formula, symmetry, system, theory, remark, result
Cr1 Ni2 O6 Ta1, "R3, #146", -, HSE06, doubtful, directionally averaged hole effective mass (harmonic mean) 4.042 m₀
C18H10Cl2O2S2, "P-1, #2", external pressure of 3 GPa, HSE06+D3(BJ), doubtful, directionally averaged hole effective mass (harmonic mean) 3.099 m₀
Cd2 Mn2 Se1 Te3, "P3m1, #156", -, r2SCAN, -, directionally averaged hole effective mass (harmonic mean) 0.289 m₀; highest spin moment of any atom 4.483 μB
H1 K1 Na1 P1, "P3m1, #156", -1.5% strain applied along the [11-20] axis, BEEF-vdW, -, directionally averaged hole effective mass (harmonic mean) 1.136 m₀; E_strain 0.642 meV/atom; uniaxial stress (tension positive) -0.527 GPa
Al5 As1 Ga2 P6, "R3m, #160", external pressure of 1 GPa, r2SCAN, -, directionally averaged hole effective mass (harmonic mean) 0.400 m₀
tetragonal bismuth oxide bromide, "P4/nmm, #129", -, r²SCAN+D3(BJ), -, directionally averaged hole effective mass (harmonic mean) 0.987 m₀
La1 O6 Sb1 Sn1, "P-31m, #162", -, r2SCAN, -, directionally averaged hole effective mass (harmonic mean) 2.327 m₀; total energy with respect to the P312-ordered phase 40.29 meV/atom
Ag6 As1 P1 S6, "R3, #146", -, PBEsol, -, directionally averaged hole effective mass (harmonic mean) 0.515 m₀
Ag2 As1 K2 P1 Rb2, "P1, #1", ordered P1 structure with 67% unlike-atom pairs, AM05, doubtful, directionally averaged hole effective mass (harmonic mean) 2.526 m₀
NaLi2Rh3S6, R-3, +1.6% uniaxial strain along [0001], r2SCAN, -, directionally averaged hole effective mass (harmonic mean) 1.358 m₀; E_strain 1.046 meV/atom; uniaxial stress (tension positive) 1.261 GPa
GeSe2, P41212, +1.5% shear strain between [100] and [001], PBEsol, -, directionally averaged hole effective mass (harmonic mean) 0.575 m₀; optical transition energy (median) 3.882 eV; E_strain 0.431 meV/atom; σ_shear 0.355 GPa
Al4 Ga4 S4 Se1 Te3, "P3m1, #156", "ε = -4.5% along [11-20], all other strain components zero", HSE06+D3, doubtful, directionally averaged hole effective mass (harmonic mean) 0.272 m₀
In1 Sc1 Te3, "Cmc2_1, #36", -, rev-vdW-DF2, -, directionally averaged hole effective mass (harmonic mean) 0.375 m₀
n-butane (C4H10), -, external pressure of 2 GPa, r²SCAN+D3(BJ), doubtful, directionally averaged hole effective mass (harmonic mean) 4.367 m₀
ilmenite zinc metastannate, -, -, TASK, -, directionally averaged hole effective mass (harmonic mean) 2.861 m₀
C7H9NO2S, "P1, #1", ε_biax = +0.75% in the (100) plane, r²SCAN+D3(BJ), doubtful, directionally averaged hole effective mass (harmonic mean) 4.631 m₀
strontium lanthanum gallate, "I4mm, #107", lattice fixed to that of SrLaAlO4, r2SCAN, -, directionally averaged hole effective mass (harmonic mean) 0.839 m₀
Sr4N2HCl, R-3m, -, r2SCAN, doubtful, directionally averaged hole effective mass (harmonic mean) 3.182 m₀
C16H4F6P2Se2, "P-1, #2", external pressure of 6 GPa, GLLB-SC, -, directionally averaged hole effective mass (harmonic mean) 1.442 m₀
Cd2Zn2Se3Te, C2, -1% biaxial strain in the (001) plane, PBEsol, -, directionally averaged hole effective mass (harmonic mean) 0.184 m₀; E_strain 1.399 meV/atom; mean biaxial stress (tension positive) -0.744 GPa
Ge1 O6 Sn3 Zn2, "Cm, #8", -, PBEsol, -, directionally averaged hole effective mass (harmonic mean) 1.793 m₀
Ag2 Ga1 Sb1 Se4, "Aem2, #39", -, r2SCAN, -, directionally averaged hole effective mass (harmonic mean) 0.772 m₀; total energy with respect to the I-4-ordered phase 25.19 meV/atom
Ag1 Br7 K2, "I4/mmm, #139", -, WC, doubtful, directionally averaged hole effective mass (harmonic mean) 0.468 m₀
Cd2 Hg1 Mg3 Te6, "Cm, #8", +3% strain applied along the [100] axis, vdW-DF2, -, directionally averaged hole effective mass (harmonic mean) 0.270 m₀
Br1 Cl1 K6 O2, "Cmmm, #65", -, r2SCAN, -, directionally averaged hole effective mass (harmonic mean) 1.511 m₀
Ga6PAs5, C2, +1% uniaxial strain along [100], r2SCAN, -, directionally averaged hole effective mass (harmonic mean) 0.141 m₀; E_strain 0.765 meV/atom; uniaxial stress (tension positive) 1.100 GPa
Cs3Rb2CuSbAs, R3m, -, r2SCAN, -, directionally averaged hole effective mass (harmonic mean) 1.179 m₀
C2H5N3O3, "Cc, #9", -, rVV10, doubtful, directionally averaged hole effective mass (harmonic mean) 3.402 m₀
Cs1 H1 P1, "C2/m, #12", -, PBEsol, -, directionally averaged hole effective mass (harmonic mean) 0.504 m₀; shear modulus (VRH average) 6.47 GPa; Hill-averaged Young's modulus 16.53 GPa; Poisson's ratio (Voigt–Reuss–Hill average) 0.277; longitudinal acoustic velocity (polycrystalline average) 2.428 km s⁻¹
K2 Mn2 S1 Se1 Te1, "Cm, #8", -, r2SCAN, -, directionally averaged hole effective mass (harmonic mean) 0.518 m₀; highest spin moment of any atom 4.286 μB
As5 Ga1 Se6 Te3, "P3m1, #156", -, r²SCAN+D3(BJ), doubtful: the gap is so narrow that the bands may be inverted, directionally averaged hole effective mass (harmonic mean) 0.845 m₀
Pb3 S2 Se2 Zn1, "P3m1, #156", -, PBEsol, -, directionally averaged hole effective mass (harmonic mean) 0.563 m₀